DFT results

r2SCAN with HSE06 band edges predicts that a Ge-on-B substitution in β-boron oxide (remark: further charges may be stable) has a ZPL position for hole capture by a center of charge 0 of 5.45 eV, an average phonon energy ⟨ħω⟩ for hole trapping at a defect of charge 0 of 78 meV, a peak emission energy Eem for hole capture at charge 0 (if radiative) of 3.16 eV and an emission FWHM at 300 K for hole capture in charge state 0 of 1.04 eV.
DD-RSH-CAM predicts that Bi on Mo's site in 2H-MoS2 (space group P63/mmc) (remark: further charges may be stable) has a zero-phonon energy for electron capture at a centre of charge 0 of 1.04 eV, a reorganization energy for electron capture by the q = 0 defect of 0.03 eV, a PL band maximum ħω_max for radiative capture of a CBM electron in charge state 0 of 1.01 eV and a PL band width W(300 K) for electron capture by the 0 state of 0.10 eV.
r2SCAN with HSE06 band edges predicts that a vanadium-on-Nb substitution in scheelite-type dysprosium niobate (remark: further charges may be stable) has a ZPL position for hole capture by a center of charge -1 of 3.91 eV, a ΔEb (classical, nonradiative hole capture, q = -1) of 1.85 eV and a peak emission energy Eem for hole capture at charge -1 (if radiative) of 2.83 eV.
r2SCAN with HSE06 band edges predicts that a W-on-Ta substitution in monoclinic indium tantalate has a ZPL position for hole capture by a center of charge 0 of 4.16 eV, a relaxation energy for hole capture in charge state 0 of 0.85 eV, an average phonon energy ⟨ħω⟩ for hole trapping at a defect of charge 0 of 86 meV, a lower bound on the HR factor for hole capture at charge 0 of 9.9, a ΔEb (classical, nonradiative hole capture, q = 0) of 3.21 eV and a peak emission energy Eem for hole capture at charge 0 (if radiative) of 3.30 eV.
r2SCAN with HSE06 band edges predicts that a N-on-B antisite in Sr2BN2F (space group Pnma, #62) (remark: further charges may be stable) has a zero-phonon energy for electron capture at a centre of charge +2 of 2.43 eV.
r2SCAN with HSE06 band edges predicts that a vanadium-on-Zn substitution in Zn2BeO3 (space group Imm2, #44) (remark: further charges may be stable) has a ZPL position for hole capture by a center of charge +1 of 1.83 eV.
r2SCAN with HSE06 band edges predicts that a Nb-on-Hf substitution in Ca2Al2Hf2O9 (space group Pbcn, #60) has a ZPL position for hole capture by a center of charge 0 of 4.43 eV, a relaxation energy for hole capture in charge state 0 of 1.21 eV, an average phonon energy ⟨ħω⟩ for hole trapping at a defect of charge 0 of 76 meV, a peak emission energy Eem for hole capture at charge 0 (if radiative) of 3.22 eV and an emission FWHM at 300 K for hole capture in charge state 0 of 0.75 eV.
r2SCAN with HSE06 band edges gives a W-on-Nb substitution in corundum-type Mg4Nb2O9 a ZPL position for hole capture by a center of charge 0 of 4.30 eV, a relaxation energy for hole capture in charge state 0 of 1.03 eV, an average phonon energy ⟨ħω⟩ for hole trapping at a defect of charge 0 of 79 meV, a lower bound on the HR factor for hole capture at charge 0 of 13.2, a ΔEb (classical, nonradiative hole capture, q = 0) of 2.59 eV and a peak emission energy Eem for hole capture at charge 0 (if radiative) of 3.27 eV.
r2SCAN with HSE06 band edges predicts that a Cu interstitial defect in cristobalite-type boron phosphate (remark: further charges may be stable) has a zero-phonon energy for electron capture at a centre of charge +2 of 7.45 eV, a reorganization energy for electron capture by the q = +2 defect of 0.97 eV, an average phonon energy ⟨ħω⟩ for electron trapping at a defect of charge +2 of 100 meV, a PL band maximum ħω_max for radiative capture of a CBM electron in charge state +2 of 6.48 eV and a PL band width W(300 K) for electron capture by the +2 state of 0.75 eV.
DD-RSH-CAM predicts that a substitutional Cd impurity in silicon has a ZPL position for hole capture by a center of charge -1 of 0.59 eV, a relaxation energy for hole capture in charge state -1 of 0.09 eV, an average phonon energy ⟨ħω⟩ for hole trapping at a defect of charge -1 of 46 meV, a peak emission energy Eem for hole capture at charge -1 (if radiative) of 0.49 eV and an emission FWHM at 300 K for hole capture in charge state -1 of 0.18 eV.
r2SCAN with HSE06 band edges gives a W-on-Ta substitution in Sr4Ta2O9 (space group P63/m, #176) a ZPL position for hole capture by a center of charge 0 of 4.25 eV, a relaxation energy for hole capture in charge state 0 of 1.16 eV, an average phonon energy ⟨ħω⟩ for hole trapping at a defect of charge 0 of 68 meV, a lower bound on the HR factor for hole capture at charge 0 of 17.0, a ΔEb (classical, nonradiative hole capture, q = 0) of 2.07 eV and a peak emission energy Eem for hole capture at charge 0 (if radiative) of 3.09 eV.
r2SCAN with HSE06 band edges gives a Fe-on-Ga substitution in GaAl2N3 (space group Cc, #9) a zero-phonon energy for electron capture at a centre of charge +1 of 3.65 eV, a reorganization energy for electron capture by the q = +1 defect of 0.55 eV, an average phonon energy ⟨ħω⟩ for electron trapping at a defect of charge +1 of 83 meV, a PL band maximum ħω_max for radiative capture of a CBM electron in charge state +1 of 3.10 eV and a PL band width W(300 K) for electron capture by the +1 state of 0.53 eV.